Q: What does PET-MAD (a learned potential, unrelaxed) give for B for Si in plane 2 (site 4, with 2 Ti and 3 Si as neighbours) at a contact of amorphous Ti0.50(Si,Ge)0.50 on Si0.5Ge0.5, sample 13?
A: The segregation energy from the bulk is 0.326 eV.

Task: estimate the r²SCAN (VASP, relaxed) result for Ga_Si at the a-Ti₀.₅₀Si₀.₅₀/Si contact (plane 5, site 1, 4 Si neighbours, sample 3).
Answer: segregation energy from the bulk -0.73 eV, shift of the electron barrier 0.912 eV and volume added by the dopant 0.994 Å³

Q: What does PET-MAD (a learned potential, unrelaxed) give for substitutional Se on Si site 2 (2 Ge and 2 Si neighbors) in layer 4 of the a-Ti₀.₅₀(Si,Ge)0.50/Si₀.₅Ge₀.₅ interface (sample 13)?
A: The segregation energy from the bulk is -0.633 eV.

Task: estimate the HSE06 with spin–orbit coupling result for B_Si at the a-Ti₀.₅₀Si₀.₅₀/Si contact (plane 4, site 1, 4 Si neighbours, sample 5).
Answer: segregation energy from the bulk -1.14 eV and shift of the electron barrier 0.671 eV

Task: estimate the r²SCAN (VASP, relaxed) result for gallium replacing silicon at site 11, surrounded by 6 Ti, 1 Ge and 2 Si, in an amorphous Ti₀.₅₀(Si,Ge)0.50 film contacting Si₀.₅Ge₀.₅ (sample 4).
Answer: segregation energy from the bulk -0.0698 eV, shift of the electron barrier 0.0249 eV and volume added by the dopant 4.35 Å³

Task: estimate the PET-MAD (a learned potential, unrelaxed) result for a substitutional sulfur dopant at the a-Ti₀.₅₀(Si,Ge)0.50-on-Si₀.₅Ge₀.₅ contact (wide sample 1, atomic layer 1, Si site 2, neighbouring atoms: 2 Ge and 2 Si).
Answer: segregation energy from the bulk -1.69 eV

Q: What does r²SCAN (VASP, relaxed, k points: 4) give for P_Si at the a-Ti₀.₃₃Si₀.₆₇/Si contact (plane 4, site 1, 4 Si neighbours, sample 3)?
A: The segregation energy from the bulk is -0.454 eV, the shift of the electron barrier is -0.874 eV and the volume added by the dopant is -2.12 Å³.

Task: estimate the PET-MAD (a learned potential, unrelaxed) result for As substituting for Si in atomic layer 1 of the interface between amorphous Hf₀.₅₀Si₀.₅₀ and Si (site 1, coordinated by 4 Hf and 3 Si, sample 2).
Answer: segregation energy from the bulk 0.0512 eV

Q: What does r²SCAN (VASP, relaxed, spin orbit: False) give for Sb_Ge at the a-Ti₀.₅₀(Si,Ge)0.50/Si₀.₅Ge₀.₅ contact (plane 4, site 4, 3 Ge + 1 Si neighbours, sample 3)?
A: The segregation energy from the bulk is -0.746 eV, the shift of the electron barrier is -0.646 eV and the volume added by the dopant is 12.0 Å³.

Q: What does r²SCAN (VASP, unrelaxed) give for sulfur incorporated in the film on the Si site surrounded by 3 Ti and 3 Si atoms (site 2) in wide sample 1 of silicon contacted with amorphous Ti₀.₅₀Si₀.₅₀?
A: The segregation energy from the bulk is -1.66 eV and the shift of the electron barrier is -0.0362 eV.

Q: What does r²SCAN (VASP, relaxed, spin orbit: False) give for In_Si at the a-Ti₀.₅₀Si₀.₅₀/Si contact (plane 3, site 2, 4 Si neighbours, sample 10)?
A: The segregation energy from the bulk is -1.09 eV, the shift of the electron barrier is 0.351 eV and the volume added by the dopant is 3.12 Å³.

Task: estimate the r²SCAN (VASP, relaxed) result for Se for Si in plane 3 (site 1, with 4 Si as neighbours) at a contact of amorphous Ti0.50Si0.50 on Si, wide sample 1.
Answer: segregation energy from the bulk -0.211 eV, shift of the electron barrier -0.171 eV and volume added by the dopant -1.42 Å³

Task: estimate the r²SCAN (VASP, relaxed) result for Sn for Si in plane 2 (site 4, with 1 Ti and 4 Si as neighbours) at a contact of amorphous Ti0.50Si0.50 on Si, sample 15.
Answer: segregation energy from the bulk -0.217 eV, shift of the electron barrier -0.033 eV and volume added by the dopant 8.93 Å³

Q: What does r²SCAN (our DFT code, unrelaxed, k points: 4) give for Ga_Si at the a-Co₀.₅₀Si₀.₅₀/Si contact (plane 3, site 1, 4 Si neighbours, sample 3)?
A: The segregation energy from the bulk is -0.272 eV and the shift of the electron barrier is 0.390 eV.

Q: What does r²SCAN (VASP, relaxed) give for the carbon impurity in a cavity of the amorphous Ti₀.₅₀Ge₀.₅₀ overlayer at its contact with the germanium substrate (site 1, neighbouring 3 Ti and 1 Ge, sample 2)?
A: The segregation energy from the bulk is -0.68 eV, the shift of the electron barrier is 0.0318 eV and the volume added by the dopant is 1.12 Å³.

Task: estimate the PET-MAD (a learned potential, unrelaxed) result for Sn for Si in the film (site 10, with 5 Ti, 2 Ge and 2 Si as neighbours) at a contact of amorphous Ti0.33(Si,Ge)0.67 on Si0.5Ge0.5, sample 3.
Answer: segregation energy from the bulk 1.09 eV